{"compound": "PdCa2CsSbO6", "space_group": "C2/c, #15", "method": "r²SCAN+rVV10", "modulus of elasticity in shear [GPa]": 33, "elastic modulus (E) [GPa]": 88}
{"compound": "Ti4S5", "space_group": "P6_3/mmc, #194", "method": "r²SCAN+rVV10", "interlayer sliding barrier [meV/Å²]": 3.30, "energy barrier for interlayer sliding at the more resistant gap if two exist [meV/Å²]": 3.30}